| Crystal | Symmetry | Case | Theory | Volume [Å³/atom] |
|---|---|---|---|---|
| Al3As2Sb | No. 119 | (001) in-plane biaxial strain of -1.5% | PBEsol | 24.5 |